Computed values

compound & case & method & density of states within about 0.4 eV of the Fermi level [states/eV per atom] \\
\hline
parkerite-type Rh3Bi2Se2 & P dopant on a Se site, 1 out of 8 & GGA-PBEsol & 0.493 \\